DFT results

[PBEsol] Fe₂Co₂Ge, slab cut parallel to the (0001) plane, ~12 Å thick, indexed on the ordered crystal's axes, outermost Fe replaced by Ru: mean NN distance = 2.402 Å, thickness between the outermost atoms = 11.42 Å, dNN between a substituted site and the rest of the film = 2.421 Å
[HSE06+D3] SiP (space group R3̄m), 2D sheet, 1-layer slab: mean NN distance = 2.256 Å, thickness between the outermost atoms = 4.308 Å, cell length a = 3.512 Å
[HSE06+D3] Ga2TeS (space group P-3m1), sheet, 2 layers: mean NN distance = 2.468 Å, thickness between the outermost atoms = 13.22 Å, average interlayer spacing = 8.659 Å
[r2SCAN] CoGaGe (space group F4̄3m), (110)-oriented surface, 7.9 Å thick film: mean NN distance = 2.382 Å, z_max − z_min of the slab's atomic positions = 5.914 Å, shortest nearest-neighbor distance = 2.366 Å
[r2SCAN] TaMoN (space group P4/nmm), (101)-oriented surface, 8.6 Å thick film: mean NN distance = 2.132 Å, z_max − z_min of the slab's atomic positions = 7.456 Å, shortest nearest-neighbor distance = 2.004 Å
[PBEsol] Fe₃N₂ (space group Pnma), (100)-oriented surface, 8.5 Å thick film (remark: doubtful): mean NN distance = 1.893 Å, z_max − z_min of the slab's atomic positions = 7.772 Å, shortest nearest-neighbor distance = 1.810 Å
[HSE06] LiBaP (space group P6₃/mmc), (112̄0)-oriented surface, 6.7 Å thick film: mean NN distance = 2.658 Å, z_max − z_min of the slab's atomic positions = 4.597 Å, shortest nearest-neighbor distance = 2.331 Å
[r2SCAN] AgCu₃Au₄Sn₄ (space group C2/m), (010)-oriented surface, 13.1 Å thick film: mean NN distance = 2.726 Å, z_max − z_min of the slab's atomic positions = 10.86 Å, shortest nearest-neighbor distance = 2.638 Å
[r2SCAN+D3(BJ)] ZrNiBi (space group Cmcm), sheet, 1 layer: mean NN distance = 2.607 Å, thickness between the outermost atoms = 6.784 Å, cell length a = 3.232 Å, lattice parameter b = 4.084 Å
[r2SCAN] B₄PAs₂Sb (space group R3m), (112̄0)-oriented surface, 6.8 Å thick film: mean NN distance = 2.014 Å, z_max − z_min of the slab's atomic positions = 6.162 Å, shortest nearest-neighbor distance = 1.908 Å
[r2SCAN] Co2Ge3 (space group C2/c), (010) surface, 7.4 Å film: mean NN distance = 2.246 Å, z_max − z_min of the slab's atomic positions = 5.250 Å, shortest nearest-neighbor distance = 2.215 Å
[PBEsol] PbRuTeO6 (space group P312), (11-20) surface, 5.3 Å film: mean NN distance = 1.877 Å, z_max − z_min of the slab's atomic positions = 5.236 Å, shortest nearest-neighbor distance = 1.665 Å